crystal, space group, case, theory, result
trigonal BaMg2S3, #164, -, PET-MAD-S 1.6 (machine-learned potential), "frequency of the lowest Γ-point optical mode (negative values denote imaginary frequencies) 90.77 cm^-1; directionally averaged lattice thermal conductivity κ_L at 300 K 2.135 W/(m K); lattice thermal conductivity κ_⊥ (normal to c) at 300 K 2.355 W/(m K); lattice contribution to the c-axis thermal conductivity at 300 K 1.696 W/(m K); κ_l,avg (300 K, no isotope scattering) 2.151 W/(m K)"
Ga6N2P3As, P3m1, -, DFT-r2SCAN, E_f -0.28 eV/atom
Rb2ZrClI3Br2, Cm, +1% uniaxial strain along [001], DFT-r2SCAN, lattice parameter along the a axis 10.66 angstrom; unit-cell edge length b 11.66 angstrom; unit-cell edge length c 7.773 angstrom; ρ_calc 3.927 g/cm3; average nearest-neighbour interatomic distance 2.864 angstrom; smallest first-neighbour distance of zirconium 2.454 angstrom
Y4Hf3ZrAs4, C2/m, -, DFT-HSE06, average volume per atom 21.9 Å³/atom
orthorhombic LaYRu2Ge2Si4, #38, -, PET-OMat-S (machine-learned potential), Voigt–Reuss–Hill shear modulus 46.44 GPa; polycrystalline Young's modulus (Hill) 121.7 GPa; largest normal-mode wavenumber at the simulation cell's Brillouin-zone center 422.1 cm^-1; mixing enthalpy with respect to I4mm LaRuGeSi2 and I4mm YRuGeSi2 5.429 meV/atom; Voigt-Reuss-Hill Poisson ratio ν_VRH 0.311; polycrystalline longitudinal sound velocity 5.224 km/s
orthorhombic Nb5Ni, #65, -, DFT-r2SCAN, frequency of the lowest Γ-point optical mode (negative values denote imaginary frequencies) 92.82 cm^-1
trigonal MgZn2S3, #156, at 0.5 GPa, PBEsol+D3, average volume per atom 19.7 Å³/atom
tetragonal Cs2TeCl4I2, #139, at 1.5 GPa, DFT-PBEsol, average volume per atom 32.6 Å³/atom